Interstitial Ru (Ru$_{i}$) diffusion in polar orthorhombic HfO$_{2}$ (charge state +2) was studied in DFT-HSE06, where its migration barrier along [0 0 1] equals 3.80 eV.